Computed values

Q: What does PBEsol give for Tl2VF6 in Fm-3m?
A: The lattice parameter along the a axis is 8.492 angstrom, the ρ is 6.222 g/cc, the average nearest-neighbor distance ⟨dNN⟩ is 2.106 angstrom, the shortest bond length from Tl to its first coordination sphere is 3.015 angstrom and the largest Tl–ligand distance in the first coordination shell is 3.015 angstrom.

Task: estimate the PBEsol+SOC result for Fe2PdPt in I-4m2.
Answer: total magnetic moment per atom 1.64 Bohr magnetons per atom

Q: What does vdW-DF-cx give for ReRh2 in Cmcm (at a pressure of 7.5 GPa)?
A: The V/N is 13.5 Å3/atom.

Q: What does MACE-MPA-0 (machine-learned potential) give for Hf3ZrTi2N6 in P-6m2?
A: The elastic tensor component C44 is 116.7 GPa, the ν (Hill average) is 0.255, the polycrystalline longitudinal elastic wave velocity vl is 6.701 km s⁻¹, the polycrystalline transverse sound velocity is 3.841 km s⁻¹ and the Debye temperature ΘD from the average sound velocity is 570.3 K.

Q: What does OFR2 give for Ca2PbWO6 in C2/m?
A: The formation energy is -2.39 eV/atom.

Q: What does HSE06 give for SrMn2P2 in P-3m1 (remark: doubtful: it relaxed to a cell whose proportions differ from the given one's by over 8%)?
A: The largest atomic spin magnetic moment is 4.538 μ_B.

Q: What does r2SCAN give for CsAuH3 in I4/mmm?
A: The V/N is 18.8 Å3/atom.

Q: What does r2SCAN give for Mg4Te7O in R3?
A: The ρ is 5.151 g/cc, the average nearest-neighbor distance ⟨dNN⟩ is 2.507 angstrom, the lattice parameter along the a axis is 9.779 angstrom, the lattice parameter c is 11.76 angstrom, the mean nearest-neighbour distance of O is 2.071 angstrom and the mean nearest-neighbour distance of Te is 2.697 angstrom.

Task: estimate the r2SCAN result for Rb2LiScF6 in Fm-3m.
Answer: V/N 14.3 Å3/atom

Q: What does r2SCAN give for Ta5Co in Cmmm?
A: The density of states within about 0.2 eV of the Fermi energy is 0.663 states/eV per atom, the degree of spin polarisation around EF is -5.30 % and the largest atomic spin magnetic moment is 1.429 μ_B.

Q: What does PBEsol give for ZrAuLi in I4mm?
A: The formation energy is -0.28 eV/atom.

Task: estimate the HSE06 result for Cs3F2I in P-3m1.
Answer: theoretical band-gap energy 4.28 eV